Simulation summary

When thermal ALD of Rh on Rh(111) from Rh(EtCp)(cod), then NH3, then H2 (doses: 10 Pa for 2 s then 100 Pa for 10 s then 100 Pa for 10 s, with 5 s purges, cod: 1,5-cyclooctadiene) is calculated with a mean-field microkinetic model on optB88-vdW//rev-vdW-DF2 (worse than guessing on published processes) (remark: this model missed its lab check; the model has no sink for the precursor's carbon, so any that stays limits growth; self-limited growth), the net Rh GPC at 400 °C is 1.2 atoms/nm².